amorphous InGaZnO4 of low density (4.75 g/cm³), Ga atom (bonded to 4 O; 3.64 Å from the defect) at an O vacancy holding one H (charge -1; as H on metal; the missing O was bonded to 2 In and 1 Zn; nearest metals In at 2.1 Å, In at 2.1 Å, Zn at 2.2 Å, Zn at 2.7 Å and Zn at 3.6 Å); LAK on r²SCAN geometries (remark: such values missed their lab check; a learned potential made the glass; metals trap two of the electrons, and in HSE06 such forms are almost never as stable as charge +1); quadrupole coupling C_Q of ⁷¹Ga 16.1 MHz